PbSnSe₂ (#26) by rev-vdW-DF2 (remark: doubtful: the cell and its end members may not have kept one structure) => mixing energy relative to SnSe and PbSe in the Pnma structure 16.61 meV per atom